Computed values

crystal, symmetry, case, theory, density of states within about 0.4 eV of the Fermi level [states/eV per atom]
Nb5Al, C2/m, "Ga substituting for Al, 1 in 4", DFT-LDA, 0.938
RuPtNi3Al3, Amm2, -, DFT-LDA, 0.602
Ta5Pd, Cmmm, -, optPBE-vdW, 0.954
Ru2CoAl3, Fmmm, "zinc substitutional on aluminum (next to 2 Co and 6 Ru), 1 of 12 replaced", SCAN+rVV10, 0.625